{"compound": "Sc3Ir2Cu", "space_group": "P4/mmm", "system": "(110) surface, film 8.9 angstroms in thickness", "method": "PBEsol", "specific surface energy [J m-2]": 1.7}